Computed values

β-Si3N4 (P63/m), interstitial Pt, net spin 0 μB at charge +2 and 1 μB at charge +1; HISS (remark: the spin is unsure; a lower electronic state was found; such values missed their lab check); E$_{rel}$ (q = +2, from the q = +1 geometry) 1.11 eV; Huang-Rhys parameter for charge state +2, from the relaxed geometry of charge state +1 18; effective phonon energy ħΩ in charge state +2, along the +2/+1 configuration coordinate 56 meV; E$_{rel}$ (q = +1, from the q = +2 geometry) 1.17 eV; Huang-Rhys parameter for charge state +1, from the relaxed geometry of charge state +2 21; effective phonon energy ħΩ in charge state +1, along the +2/+1 configuration coordinate 50 meV
aqueous equilibrium [Sb(OH)3] + H3PO4 + H2O ⇌ [Sb(H2PO4)(OH)2(H2O)2], ligand, in any protonation state: phosphate; ωB97M-V/SMD//B3LYP-D4 with 12 explicit outer waters (remark: not checked against measurements, and ωB97M-V/SMD's mean absolute error on binding constants is 1.8 log units); log_10 K (25 °C) 0.2; standard Gibbs energy of reaction (Δ$_r$G°) at 25 °C -1.3 kJ mol⁻¹
gaseous SiF2BrI, name: bromodifluoroiodosilane; r2SCAN-D4//ωB97X-D3(BJ) (remark: not checked against measurements); electron affinity (adiabatic) 1.32 eV; negative-ion vertical detachment energy 2.82 eV
scandium-doped tetragonal Hf$_{0.5}$Zr$_{0.5}$O$_2$ (space group P42/nmc) with Sc on 6.25% of its cation sites and compensating vacancies on 1.56% of its O sites, film constrained in plane to the (111) net of the polar phase, biaxially strained by +3%, own lowest-energy orientation, alloy modeled by one Hf$_{15}$Zr$_{15}$Sc$_2$O$_{63}$ SQS; r²SCAN (remark: not checked against measurements; the tetragonal cell is distorted, and is tetragonal only on average); one third of the trace of the optical dielectric tensor 4.76
VSi2 (P6222), (0001) surface; RPBE//rev-vdW-DF2 (remark: not checked against measurements); electron work function 4.0 eV; vs experiment: VSi2 (P6222): work function = 3.2 eV (298 K)
pristine W(110), (cyclopentadienyl)tris(dimethylamido)hafnium adsorbed on a full inhibitor layer of butylamine (bound by BuNH2 → C4H10N* + ½ H2; 6.1 per nm²), simulation cell cross-section 1.48 nm²; rev-vdW-DF2//r2SCAN+rVV10 (remark: not checked against measurements); E$_{ads}$ of the molecule (negative = bound) -0.53 eV
the Al-terminated θ-CuAl2(110) / 4 atomic planes of hcp Ti(0001) / Al-terminated θ-CuAl2(110) junction, listed from the bottom up, matched at 1:3:1 surface cells, strained by up to 3.7%, close-packed rows parallel; r²SCAN (remark: an idealized interface); interlayer spacing (between the Ti and the upper CuAl2) 2.05 Å; d$_{min}$(Ti–Al) across the Ti/upper CuAl$_2$ interface 2.68 Å; d$_{min}$(Ti–Cu) across the Ti/upper CuAl$_2$ interface 2.79 Å
copper dialuminide (I4/mcm), isolated [100] wire in vacuum, 1.35 nm in diameter,, 60 atoms per unit cell, composition Al$_{40}$Cu$_{20}$; r²SCAN; proportion of bulk bonds up to 3.06 Å long missing from the unrelaxed as-cut structure 19 %; undercoordinated atom fraction (as cut, before relaxation) 53 %
first transition state in the aqueous cleavage of the Si-C bond of Si(OH)3-CH2Cl (a cluster model of a low-k film, as made or after a plasma) by HF, 3 further explicit waters, etchant at 1 mol/L, associative path; at this point: Si-F forms and 2 H transfers; ωB97M-V/SMD//B3LYP-D4; Si-C Wiberg bond order (bond to the leaving group) 0.70; IAO atomic charge at the Si centre 1.82 e; IAO atomic charge on the departing C atom -0.69 e; Si-F Wiberg bond order (forming bond) 0.33
a 5-layer stack of WS2 in AbA CaC AcA CbC BcB stacking, sites lettered from the bottom, anions in capitals; HSE06 on r2SCAN+rVV10 geometries (remark: not checked against measurements); CBM at 0.53 of Γ→K vs. vacuum (top surface) -3.863 eV; layer 1 contribution to the CBM (layers counted from the bottom) 8 %; layer 2 contribution to the CBM (layers counted from the bottom) 31 %; layer 3 contribution to the CBM (layers counted from the bottom) 37 %; layer 4 contribution to the CBM (layers counted from the bottom) 18 %; layer 5 contribution to the CBM (layers counted from the bottom) 6 %
gaseous ZnMe2(SMe2); PBE0-D3(BJ); distance from the central Zn to the ligand C atom 1.944 Å; distance from the central Zn to the ligand S atom 2.801 Å; intrinsic atomic orbital (IAO) charge of the central Zn atom 1.20 e; QTAIM charge on the central Zn 0.83 e
the gas-phase reaction Ga(SMe)3 → Ga(SMe)2 + SMe; a collision-limit estimate on CCSD(T)//PBE0-D3(BJ) (remark: not checked against measurements); log₁₀ of the upper-bound high-pressure-limit rate coefficient in s⁻¹ at 200 °C -16.9; log₁₀ of the upper-bound high-pressure-limit rate coefficient in s⁻¹ at 300 °C -10.5; log₁₀ of the upper-bound high-pressure-limit rate coefficient in s⁻¹ at 400 °C -6.1
gaseous MoOS, name: oxosulfidomolybdenum; ωB97M-V//ωB97X-D3(BJ); Mo 5s character of the added electron's orbital in the geometry-optimised anion 42 %; Mo 4d character of the added electron's orbital in the geometry-optimised anion 31 %; O 2p character of the added electron's orbital in the geometry-optimised anion 11 %; S 3p character of the added electron's orbital in the geometry-optimised anion 5 %; excess-electron orbital weight outside the occupied free-atom shells (relaxed anion) 12 %; r$_{rms}$ (added-electron orbital, anion at its optimized geometry) 1.8 Å
scission of chemisorbed RuO(OH) into adsorbed RuO$_2$ and adsorbed H on CsCl-type RuSi(110) with Ru/Si termination; rev-vdW-DF2; O-H separation at the saddle point for the dissociating bond 1.45 Å; modulus of the imaginary harmonic frequency of the transition structure on a rigid slab 1152 cm-1; net QTAIM charge on the adsorbate in the transition state -1.08 e; change in forward activation energy on including zero-point energy -0.19 eV
the reaction AlH(Me-amd)* → AlH* + Me-amd* on Al/Co-terminated CoAl(110), Me-amd: N,N'-dimethylacetamidinate; harmonic transition-state theory on optB88-vdW//rev-vdW-DF2 (remark: the same calculation in rev-vdW-DF2 missed its lab check on barriers); log10 k$_f$(200 °C) in s⁻¹ -2.0; log10 k$_f$(300 °C) in s⁻¹ 0.2; log10 k$_f$(400 °C) in s⁻¹ 1.7; log10 of the site-normalized backward rate constant in s⁻¹ at unit coverages, 300 °C 9.1
FSG (SiOF) with 7 at.% F (modeled as Si$_{36}$F$_8$O$_{68}$), reaction Si-O + HF → Si-F + H-O of one molecule with one Si-O bond, a single typical 1.63 Å bond between the attacked Si (bound to 4 O) and the leaving O (bound to 2 Si, bond angle 130°); PBE0-D3(BJ) on r2SCAN+rVV10 geometries (remark: barely checked against measurements; the glass is a bond-switching model; probably about 0.2 eV too low, to judge by coupled cluster on molecules); E(TS) − E(free molecule) − E(empty glass) 1.16 eV; E$_{act}$ with respect to the molecule's most favorable state next to the bond 0.98 eV
bare Si(100) in the p(2×2) buckled-dimer reconstruction, Cl atom (bonded to Si of the surface; one of 2 alike) of reacted Cl2 (split into 2 × Cl (on Si)), adsorbate coverage of 0.85 per nm²; r2SCAN+rVV10 (remark: other products may be lower); Cl–Si(surf) bond length 2.07 Å; vertical distance above the highest heavy atom of the adsorbate-free surface 1.6 Å
cleavage of iodine from surface-bound MoI$_4$, with MoI$_3$ and I both staying adsorbed, on tetragonal MoSi$_2$(112) terminated by silicon; harmonic transition-state theory on RPBE//rev-vdW-DF2 (remark: it probably has a faster way to split; no saddle, as the path falls straight to the products; further bonds break past the saddle); log10 k$_f$(200 °C) in s⁻¹ 11.5; log10 k$_f$(300 °C) in s⁻¹ 11.6; log10 k$_f$(400 °C) in s⁻¹ 11.7; log10 of the site-normalized backward rate constant in s⁻¹ at unit coverages, 300 °C -6.9; reactive sticking coefficient at 300 °C (log10) 0.0
reactant complex of the gas-phase reaction CH3C(O)OH + Si(OCH3)(OSiH3)3 → CH3OH + Si(OSiH3)3(OC(O)(CH3)), singlet; second reactant: a molecular model of a methoxy group; surface modeled: silica; r2SCAN-D4//ωB97X-D3(BJ) (remark: not checked against measurements); 298 K enthalpy referenced to the isolated reactants -45.8 kJ mol⁻¹
reaction Ta(N(CH3)2)5(g) + 49/2 SiH2Cl2(g) → TaSi2(s) + 4 SiHCl3(g) + 37/2 SiCl2(g) + 10 H2(g) + 10 CH4(g) + 5 NH3(g); ωB97M(2) with measured sublimation enthalpies and rev-vdW-DF2's formation energy of the solid (remark: the same calculation in ωB97M-V missed its lab check); ΔH$_r$ at 298 K 18.34 eV
lanthanum-doped GaN, hexagonal BN-like polymorph with planarity enforced, 4.17% cation-site doping, cell and ions relaxed to zero stress, single Ga$_{46}$La$_2$N$_{48}$ SQS cell; HSE06 on r2SCAN+rVV10 geometries (remark: not checked against measurements); valence band edge relative to the wurtzite VBM, with levels aligned at the anions 0.51 eV; conduction band minimum relative to that of the wurtzite phase, anion-aligned -0.08 eV
layered hexagonal (held flat) Al0.67Sc0.33N with Mg on 18.8% of the cation sites and compensating vacancies on 6.25% of the N sites, stress-free, one quasi-random Al23Sc16Mg9N45 cell; r²SCAN (remark: the same calculation in HSE06 missed its lab check); computed band gap E$_g$ (counting any defect levels) 1.1 eV
H_O substitutional defect in the TaN(001)/m-HfO$_2$(001)/TaN(001) heterostructure, 2.3 angstrom from the electrode's outer atomic plane at interface no. 1, bonding partners 2 Hf and 1 Ta, 7.5×10¹³ per square centimetre; r²SCAN (remark: one site in one model; the defect moves or rebonds away from this site); Bader electron transfer from the defect to the electrode 0.73; shortest interatomic distance from the H atom to a bonded neighbor, Ta 1.9 Å; net atomic charge of H from Bader analysis -0.60 e
gas-phase dissociative electron attachment e⁻ + SiMe2(NHMe) → SiMe2⁻ + NHMe; CCSD(T)//ωB97X-D3(BJ) (remark: not checked against measurements); thermochemical onset at 0 K 2.70 eV
gaseous NiI⁺, triplet, cation of: nickel monoiodide; ωB97X-D3(BJ) (remark: a ground state's spin is unsure); ZPVE 0.016 eV; harmonic vibrational frequency 266 cm-1
hydroxylated α-Al$_2$O$_3$(0001) with a bridging OH density of 15.3 nm⁻², band of the O-H stretch of OH bonded to Hf (one mode per cell) at the reacting site after the step O-HfCl3* + H2O → O-HfCl2(OH)* + HCl (earlier: HfCl4 binds at O-H and loses Cl as HCl), supercell cross-section 1.4 nm²; r2SCAN+rVV10 (remark: not checked against measurements; the product may have lower forms); IR intensity per cell with the field normal to the surface 43 km/mol
bare Cu(111), reaction HfI4 → HfI3* + I* at a full inhibitor layer of butanethiol (bound by BuSH → C4H9S* + ½ H2; 6.1 per nm²), less one molecule per cell,, 1.48 nm² cell, gas at 10 Pa; transition-state theory on optB88-vdW//r2SCAN+rVV10 (remark: not checked against measurements; from a constrained structure, not a true saddle; includes a rearrangement of the surface; the inhibitors move aside, over an unknown barrier; the top may be a constrained point on the way into the layer; with estimated vibrations); log k (base 10, k in s⁻¹) for the surface reaction from the adsorbed state at 250 °C -0.4
amorphous SiO$_2$ film surface with an areal OH density of 4.1/nm², bis(ethylcyclopentadienyl)ruthenium adsorbed on a full inhibitor layer of trimethoxy(phenyl)silane (bound by SiPh(OMe)3 + H* → SiC8H11O2* + CH4O; 2.1 per nm²), simulation cell cross-section 1.45 nm²; transition-state theory on r2SCAN+rVV10 (remark: not checked against measurements; one patch of a glass that a learned potential made; the slab has a lower form; with estimated vibrations); k$_B$ T² d ln k$_{des}$/dT for molecular desorption at 250 °C 0.63 eV; log10 of the pre-exponential for desorption of the adsorbed molecule without reaction, in s⁻¹, at 250 °C 18.2; log10 of the molecular desorption rate constant in s⁻¹ at 150 °C 10.8; log10 of the molecular desorption rate constant in s⁻¹ at 250 °C 12.2
ruthenium interstitial in amorphous W$_{50}$Si$_{20}$N$_{30}$, seeded in the largest open-volume sites and relaxed, site-averaged; RPBE on r2SCAN geometries (remark: the same calculation in r2SCAN missed its lab check; a learned potential made the glass; single hops understate the barrier to diffusion); smallest single-jump activation barrier 1.24 eV; E$_{sol}$ at the TS of the minimum-barrier hop (vs. bulk Ru) 1.56 eV
freestanding HfO$_2$ membrane with (110) faces and 12 cation layers, derived from the polar oIII polymorph (Pca2_1), polar axis along c, clean surfaces; LDA on r2SCAN+rVV10 geometries (remark: not checked against measurements); surface energy γ (mean of both faces) 1.9 J/m²; ΔE vs. bulk monoclinic (P21/c) 405.0 meV per cation; energy of the parent bulk crystal relative to the bulk monoclinic (P21/c) phase 48.6 meV per cation; absolute electrostatic potential energy difference between the vacuum regions on either side of the slab 0.01 eV
amorphous In-Ga-Zn oxide (In:Ga:Zn = 3:1:2), O atom (bonded to 2 In, 1 Ga and 1 Zn; 3.33 Å from the defect) at interstitial H (charge +1; as a hydroxyl; nearest metals In at 2.5 Å, Zn at 2.5 Å, Zn at 2.5 Å, Ga at 2.7 Å and Ga at 3.0 Å); r²SCAN (remark: such values missed their lab check; a learned potential made the glass); ¹⁷O quadrupole coupling C_Q (eQV_zz/h) 2.31 MHz; EFG asymmetry parameter η 0.74
Au at the coincidence interface of Cu(111) with Ru(0001), substituting on the most compressed Cu site, one solute atom per 0.72 nm², matched at 13:12 surface cells, rotated by 16.1°, Ru strained by -2.7% and -2.7%; r²SCAN (remark: not checked against measurements; an idealized interface, with no sites tried inside the Ru); E$_{seg}$ relative to a substitutional site in bulk Cu (negative if bound) 0.07 eV